Calculated properties

La3Ga5NbO14 [No. 5]; r²SCAN (remark: the magnetic order is undecided); net magnetization: 0.04 μ_B/atom
Ca2MgScAlSiO8 [No. 11]; r²SCAN; modulus of elasticity in shear: 60 GPa; E-modulus: 154 GPa
Na3CdSbO5 (12-2) surface [No. 2]; r²SCAN; ionization potential (IP): 4.96 eV
ordered AcAs0.5P0.5 [No. 194]; r2SCAN+rVV10; ΔE_f: -1.66 eV atom⁻¹
HfO2 [Pbca]; HSE (remark: with a line 89% as strong at 294 cm⁻¹); frequency of the most intense IR-active phonon with the HSE06 hybrid functional: 357 cm-1
NiCoCrNbO6 [Pna21]; r2SCAN+rVV10; site magnetic moment (max.): 2.37 Bohr magnetons; J_s: 0.00 T; energetic preference for ferromagnetism over the lowest-lying alternative ordering: -35 meV per magnetic atom
La3ZnAlS7 [No. 173]; HSE; calculated minimum direct band gap: 3.47 eV; calculated fundamental gap including spin–orbit effects: 3.21 eV
Y6Ge17 [No. 189]; r²SCAN; ΔE_f: -0.44 eV atom⁻¹